DFT results

According to detailed balance with unit sticking on r2SCAN+rVV10//rev-vdW-DF2, NH₃ on the mixed cobalt/silicon-terminated CoSi (100) surface (remark: the same calculation in rev-vdW-DF2 missed its lab check on binding energies; the slab's lower magnetic state isn't used) has a log10 of the desorption rate constant in s⁻¹ (200 °C) of 2.2, a log10 of the desorption rate constant in s⁻¹ (300 °C) of 4.5 and a log10 of the desorption rate constant in s⁻¹ (400 °C) of 6.1. At the ωB97M-V/C-PCM//B3LYP-D4 level, the aqueous cleavage of the Si-H bond of Si(OSiH3)(SiH3)(OH)-H (a cluster model of silicon with oxygen) by HF (3 extra explicit H2O, [etchant] = 1 M, associative pathway) (remark: this method missed its lab check) shows a Gibbs energy of the reactant complex relative to the separated reactants (25 °C) of 22.9 kJ/mol, a Gibbs energy of the first transition state relative to the separated reactants (Si-F forms and 3 H transfers, 25 °C) of 65.8 kJ/mol, a Gibbs energy of the intermediate relative to the separated reactants (adduct, 25 °C) of 17.7 kJ/mol, a Gibbs energy of the second transition state relative to the separated reactants (Si-H breaks and 3 H transfers, 25 °C) of 76.4 kJ/mol and a Gibbs energy of the product complex relative to the separated reactants (25 °C) of -87.5 kJ/mol. According to transition-state theory on r2SCAN+rVV10, the reaction O-H* + MoO2Br2 → O-MoO2Br* + HBr on amorphous WO3 with 4.1 OH per nm² (a model of tungsten's native oxide) (1.46 nm² cell, gas at 10 Pa) (remark: this method missed its lab check on sticking probabilities; one patch of a glass that a learned potential made) has a Arrhenius activation energy of the reaction from the adsorbed state (250 °C) of 0.51 eV, a log10 of the prefactor of the reaction from the adsorbed state in s⁻¹ (250 °C) of 12.1, a log10 of the rate constant of the reaction from the adsorbed state in s⁻¹ (250 °C) of 7.2, a log10 of the reverse rate constant in s⁻¹ (250 °C) of 10.2 and a log10 of the reaction probability per collision (250 °C) of -3.6. According to r2SCAN+rVV10//rev-vdW-DF2, the loss of one H atom from adsorbed SiH₂Br₂ to the Mo(321) surface, leaving SiHBr₂* and H* (remark: the same calculation in rev-vdW-DF2 missed its lab check; the path may rise further; it probably has a faster way to split; only an estimate, as no saddle converged; a reactant or product has no intact minimum) has an activation barrier from the adsorbed reactant of 0.28 eV and an energy of the transition state relative to the gas-phase reactant of -0.86 eV. At the optB88-vdW//rev-vdW-DF2 level, the reaction cyclo[C(CH2CH3)CH2CH2CHCH]* → EtCpH* + H* on Co(0001) (EtCpH: 1-ethylcyclopentadiene) (remark: not checked against measurements) shows a reaction energy (each species adsorbed separately) of -0.28 eV. According to LDA on r2SCAN geometries, the γ-line for a rigid shift of 1/2[1-10] on the (111) plane of SiC in F-43m (cut through the narrowly spaced double layer, i.e. the glide set) (remark: not checked against measurements) has a unstable stacking fault energy (also relaxed sideways) of 3009 mJ/m². According to rev-vdW-DF2 with HSE06 band edges, a Ti-on-Hf substitution in HfZrO₄ in P-1 (ordered compound, μ_i set to the pure elements) (remark: not checked against measurements) has a formation energy with Fermi level in mid gap of 1.69 eV and a most stable charge with Fermi level in mid gap of 0.00 e. At the ωB97M-V/SMD//B3LYP-D4 with 12 explicit outer waters and a learned potential's vibrations level, the aqueous conversion of [In(C7H5O3)(OH)(H2O)4]⁺ (octahedral, singlet, ligand bound by 1 carboxyl O, protonated at phenolic O) to [In(C7H5O3)(OH)(H2O)5]⁺ (pentagonal bipyramidal, singlet, ligand bound by 1 carboxyl O, protonated at phenolic O) (balanced by liquid water; ligand, in any protonation state: salicylate) (remark: not checked against measurements; unsure by about 10 kJ/mol) shows a standard Gibbs energy change at 25 °C of 32.0 kJ/mol.